First-principles data

## CsLiTeBr4Cl2 (No. 5)
PBEsol results
Voigt–Reuss–Hill shear modulus: 4.33 GPa
Young's modulus E in the Hill approximation: 11.57 GPa
Hill-averaged Poisson ratio: 0.337
longitudinal wave speed c_L in a polycrystal: 2.278 km s⁻¹
polycrystalline shear wave velocity: 1.128 km s⁻¹

## Ag12In3Sn (No. 123)
TM results
average volume per atom: 18 Å3/atom